DFT results

Calculations on a nanosheet of SSeZr (isotropic in-plane strain of +3%) with WC yield a calculated E$_{g}$^dir of 1.259 eV.
Calculations on Cs$_{3}$I$_{6}$Sc (Fm$\bar{3}$m, #225) with GGA-PBE yield a volume of 55.6 Å3/atom.